Simulation summary

PBEsol on HSE06 geometries run on wurtzite AlN (P6₃mc, #186), Li at the Al position (LiAl), charge 0, spin 1, about Cs symmetry, nucleus: Al with 4 N at 1.87 to 1.91 Å, 1.89 Å from the atom with the most spin, mean of 2 alike finished: aluminum-27 nuclear quadrupole coupling eQV_zz/h = 4.84 MHz, Voronoi spin population of the atom = 0.000 electrons
DFT-HSE06 run on alpha-Al₂O₃, pair made of C at the O position and Zn at the Al position (CO–ZnAl), charge -1, spin 1, about C1 symmetry, nucleus: Al with 5 O at 1.86 to 1.97 Å and 1 C at 2.07 Å, 2.07 Å from the atom with the most spin finished: aluminum-27 nuclear quadrupole coupling eQV_zz/h = -3.63 MHz, quadrupolar asymmetry parameter η_Q = 0.55, Voronoi spin population of the atom = 0.060 electrons, atomic s spin population ρ_s (PAW sphere) = 0.009 electrons, p-projected spin magnetization within the atom's PAW sphere = 0.020 electrons, atomic d spin population ρ_d (PAW sphere) = 0.013 electrons